Computed values

With SevenNet-0 (machine-learned potential), we obtain for NaLaZr2O6 (I-42m) (-1.5% biaxial strain in the (001) plane) a strain energy of 5.058 meV per atom and a direction-averaged in-plane stress σip (positive for tension) of -3.927 GPa.
Calculations on fluorite-type CoSi₂ ((001) in-plane biaxial strain of -2%) with GFN1-xTB (tight binding) yield a strain energy of 5.474 meV per atom and a direction-averaged in-plane stress σip (positive for tension) of -2.953 GPa.
With DFT (LDA), we obtain for Mo4SSe3Te4 (P3m1) (+1.6% biaxial strain in the (0001) plane) a strain energy of 6.811 meV per atom and a direction-averaged in-plane stress σip (positive for tension) of 3.019 GPa.
Calculations on NiPt3Pd2Au2 (Fmm2) (+2.25% biaxial strain in the (010) plane, other dimensions held) with MACE-MPA-0 (machine-learned potential) yield a strain energy of 18.71 meV per atom and a direction-averaged in-plane stress σip (positive for tension) of 7.844 GPa.
Calculations on zinc-blende InP (F4̄3m, no. 216) ((001) in-plane biaxial strain of -4.5%) with DFT (LDA) yield a strain energy of 32.58 meV per atom and a direction-averaged in-plane stress σip (positive for tension) of -4.872 GPa.
Calculations on TaO₂F (P4/mmm, no. 123) ([001] axis strained uniaxially by -1.2%) with DFT-PBE yield a strain energy of 2.618 meV per atom and a uniaxial stress σ (positive in tension) of -4.170 GPa.
Calculations on cubic Ba₂BiTaO₆ ([001] axis strained uniaxially by +0.75%) with PET-MAD-S 1.6+D3(BJ) (machine-learned potential) yield a strain energy of 0.694 meV per atom and a uniaxial stress σ (positive in tension) of 1.861 GPa.
Calculations on SnSi₇C₈ (P3m1, no. 156) ([112̄0] axis strained uniaxially by -1.5%) with SevenNet-l3i5 (machine-learned potential) yield a strain energy of 2.426 meV per atom and a uniaxial stress σ (positive in tension) of -4.611 GPa.
With DFT-PBE, we obtain for HgZnSe2 (R3m) (+2.4% biaxial strain in the (11-20) plane, other dimensions held) a strain energy of 9.463 meV per atom and a direction-averaged in-plane stress σip (positive for tension) of 2.464 GPa.
Calculations on Ti₂SiGe (Pmma, no. 51) ((010) in-plane biaxial strain of +2%) with DFT-r2SCAN (remark: doubtful) yield a strain energy of 8.014 meV per atom.
Calculations on TiSiC₂ (P6₃mc, no. 186) ([11̄00] axis strained uniaxially by -4.5%) with SevenNet-l3i5 (machine-learned potential) yield a strain energy of 14.47 meV per atom and a uniaxial stress σ (positive in tension) of -8.464 GPa.
Calculations on tetragonal InTe (sheared by +2.25% between the [001] and [100] axes) with DFT-PBE yield a strain energy of 0.610 meV per atom and a tangential stress of 0.259 GPa.
Calculations on BaAlSi (P6̄m2, no. 187) ((0001) in-plane biaxial strain of -0.5%) with PET-OMAD-S (machine-learned potential) yield a strain energy of 0.522 meV per atom and a direction-averaged in-plane stress σip (positive for tension) of -0.631 GPa.
Calculations on SnGe (F222, no. 22) (under biaxial strain of -3.6% in the (100) plane, other dimensions fixed) with GFN1-xTB (tight binding) yield a strain energy of 44.07 meV per atom and a direction-averaged in-plane stress σip (positive for tension) of -10.71 GPa.
Calculations on MoPd2NiGe2 (P-4m2) (-0.8% biaxial strain in the (100) plane) with MACE-MPA-0 (machine-learned potential) yield a strain energy of 0.679 meV per atom and a direction-averaged in-plane stress σip (positive for tension) of -0.931 GPa.
With PBE+D3(BJ), we obtain for 2H-SnS2 (P-3m1) (+1.5% shear strain between [11-20] and [1-100]) a strain energy of 0.730 meV per atom and a tangential stress of 0.699 GPa.